First-principles data

CuInHfS4 (space group P4_122, No. 91) by DD-r2SCANH with spin-orbit coupling → theoretical E_g 1.4 eV
CsAg7Bi8F32 (space group Immm, No. 71) by r2SCAN0 → theoretical E_g 4.8 eV
ScAlF6 (space group Fm-3m, No. 225) by HSE06 → theoretical E_g 9.2 eV
ordered Cd0.5Zn0.5S (space group Cmmm, No. 65) by HSE06 → theoretical E_g 2.7 eV
GeSiS3 (space group P2_1/c, No. 14) by HSE06 → theoretical E_g 2.9 eV
YAgBr2Cl2 (space group Cmmm, No. 65) by HSEsol → theoretical E_g 3.4 eV
Be7HgPo4Te4 (space group C2, No. 5) by HSE06 → theoretical E_g 2.3 eV
CaHf2GeO7 (space group Cmcm, No. 63) by HSEsol → theoretical E_g 6.1 eV
LaAlTeO6 (space group P-31c, No. 163) by r²SCAN → theoretical E_g 4.5 eV
Cs2InAlTe4 (space group C2, No. 5) by HSE06 → theoretical E_g 2.5 eV
Bi8In3IrTa3SbO28 (space group P1) by HSE06 → theoretical E_g 2.4 eV
ilmenite-type MgSiO3 by HSE06+D3 → theoretical E_g 8.5 eV; vs measured: MgSiO3 (enstatite, Pbca): band gap = 8.8 eV (300 K, normal-incidence specular reflectance)
Li3Mg2Al7Sb4Te8 (space group P1, No. 1) by HSE06 → theoretical E_g 2.0 eV
KMn5Ge3 (space group Cmcm, No. 63) by r²SCAN → theoretical E_g 0.0 eV
CsLuW2O8 (space group P-3m1, No. 164) by DD-r2SCANH with spin-orbit coupling → theoretical E_g 8.3 eV
(COS)(CO2)7 (space group R3, No. 146) by HSE06 → theoretical E_g 6.6 eV
Ba3Nb2VO9 (space group P-3m1, No. 164) by r²SCAN → theoretical E_g 0.0 eV
Dy2Mn3Sb3O14 (space group C2/m, No. 12) by r2SCAN+U (remark: 4f levels left out) → theoretical E_g 1.1 eV
kesterite-type Li2CuPS4 by HSE06 → theoretical E_g 3.3 eV
NiPt2GaSb2 (space group P6_3/mmc, No. 194) by r²SCAN → theoretical E_g 0.0 eV
PbCd14Te16 (space group P-42m) by HSE06 → theoretical E_g 0.6 eV
Ni2TiGe (space group P6_3/mmc, No. 194) by r²SCAN → theoretical E_g 0.0 eV
Nd6O7Se2 (space group P2/m) by HSE06 (remark: 4f levels left out) → theoretical E_g 2.7 eV
KCuZrTeSe2 (space group Pnma, No. 62) by r²SCAN → theoretical E_g 0.2 eV
Cu2HfI6 (space group P-1) by DD-r2SCANH with spin-orbit coupling → theoretical E_g 2.5 eV
Cs4AuI3 (space group Im-3m, No. 229) by HSE06 → theoretical E_g 3.5 eV
Ba2SmGaS5 (space group Ima2, No. 46) by HSE06 (remark: 4f levels left out) → theoretical E_g 2.8 eV
Zn15In2O18 (space group Amm2, No. 38) by r²SCAN → theoretical E_g 0.8 eV
NaAlSi (space group P4/nmm, No. 129) by r²SCAN → theoretical E_g 0.0 eV; vs measured: band gap = 0 eV (a metal, no gap)
BaPbBi4NiTiSi12O36 (space group P3, No. 143) by HSE06 → theoretical E_g 2.5 eV
Y4O5Se (space group P-3m1, No. 164) by r²SCAN → theoretical E_g 2.6 eV
La3CSb (space group Cmmm, No. 65) by r²SCAN → theoretical E_g 0.0 eV